compound; symmetry; case; functional; remark; result
AlSn; P-6m2; -4.5% uniaxial strain along [0001], other dimensions held; r2SCAN meta-GGA; -; "density of states within about 0.2 eV of the Fermi level 0.336 states/eV per atom; uniaxial stress, positive in tension -7.987 GPa"
orthorhombic In₃Ga; #65; -3% biaxial strain in the (100) plane; DFT (PBE); -; density of states within about 0.2 eV of the Fermi level 0.433 states/eV per atom
trigonal TiSTe; #164; -; PBE+D3(BJ); -; density of states within about 0.2 eV of the Fermi level 0.571 states/eV per atom
zinc-blende iron mononitride; #216; at 6 GPa; r2SCAN meta-GGA; doubtful; "density of states within about 0.2 eV of the Fermi level 0.540 states/eV per atom; mean Fermi velocity 4.130 10⁵ m/s"